r²SCAN molecular dynamics run on α-cristobalite SiO2(101) with 4.9 F per nm², recoil ejection of SiF from the surface, kick 50° from the outward normal at a random open azimuth to the group SiF as a whole, which has 3 Si-O bonds to the surface and whose Si lies 1.45 Å below the highest atom, 1.63 nm² cell at 0 K, one trajectory after a recoil of 29.55 eV finished: normal kinetic energy of SiF at 7.44 fs = 9.78 eV, normal kinetic energy of SiF at 17.27 fs = 5.60 eV, normal kinetic energy of SiF at 28.75 fs = 3.98 eV, normal kinetic energy of SiF at 40.65 fs = 3.32 eV, normal kinetic energy of SiF at 55.91 fs = 2.70 eV, normal kinetic energy of SiF at 71.71 fs = 1.88 eV